* yttrium oxide Y4O5 in P2, #3: r²SCAN ΔE_f -3.53 eV per atom